{"compound": "RuHCl⁻ formation by electron attachment to gas-phase RuH2Cl with loss of a neutral hydrogen atom", "method": "r2SCAN-D4//ωB97X-D3(BJ)", "remark": "not checked against measurements; a species has a lower, rearranged form", "thermochemical threshold at 0 K [eV]": 0.49}
{"compound": "the reaction Al(CH3CH(CH2)CH3)2(acac)* → Al(CH3CH(CH2)CH3)(acac)* + CH3CH(CH2)CH3* on Al/Sc-terminated Al3Sc(111)", "system": "acac: acetylacetonate", "method": "RPBE//rev-vdW-DF2", "remark": "this method puts whole depositions too far uphill", "reaction energy relative to isolated adsorbed species, without coadsorbate interactions [eV]": -0.27}
{"compound": "am-InGaZnO4", "system": "Ga atom (bonded to 4 O; 3.79 Å from the defect) at an O vacancy holding one H (charge -1; as H on metal; the missing O was bonded to 3 In and 1 Zn; nearest metals Zn at 1.5 Å, Zn at 1.7 Å, Zn at 1.8 Å, Zn at 2.4 Å and Zn at 3.2 Å)", "method": "LAK on r2SCAN geometries", "remark": "such values missed their lab check; a learned potential made the glass; metals trap two of the electrons, and in HSE06 such forms are almost never as stable as charge +1; includes a lasting rearrangement of the glass", "⁷¹Ga quadrupole coupling constant (C_Q) [MHz]": 10.7}
{"compound": "Cu/Ru(0001) (single adatom, B step, triangular microfacet)", "method": "r2SCAN+rVV10", "remark": "this method missed its lab check on barriers; the program warned about an electronic state; the slab's magnetism may be an artefact", "activation energy for hopping down over the step edge, starting at the upper edge [eV]": 0.591, "Ehrlich–Schwoebel barrier for hopping (step-descent saddle energy minus terrace saddle energy) [eV]": 0.552, "E_a for step descent by exchange (initial state at the upper step edge) [eV]": 1.036, "Ehrlich-Schwoebel (ES) barrier, exchange mechanism, as descent saddle minus terrace saddle [eV]": 0.997}
{"compound": "Rh(111) under 3% of biaxial tension", "method": "r2SCAN+rVV10", "remark": "the slab's magnetism may be an artefact", "work function φ [eV]": 5.06}
{"compound": "CaCdSn", "space_group": "P-62m", "system": "crystal structure from r2SCAN", "method": "DFT (r2SCAN)", "mean Fermi velocity v_F [×10⁵ m/s]": 4.13}
{"compound": "SiC", "space_group": "P6_3mc", "system": "(0001) Shockley partial with b = 1/3⟨1-100⟩ and 90° character, 4H polytype, Burgers vector 1/3⟨1-100⟩, line along ⟨11-20⟩, glide plane (0001), core structure: glide set, with the single-period reconstruction, dipole array with cores 19 Å apart", "method": "dielectric-dependent r2SCAN hybrid on r2SCAN geometries", "remark": "not checked against measurements", "total energy per unit length of dislocation line, E_core + E_el + E_SF, C/Si core average [eV/Å]": 1.505}
{"compound": "ScFeB4", "space_group": "Pbam", "system": "r2SCAN structure, axes c < a < b", "method": "DFT (r2SCAN)", "mean Fermi velocity v_F [×10⁵ m/s]": 3.53}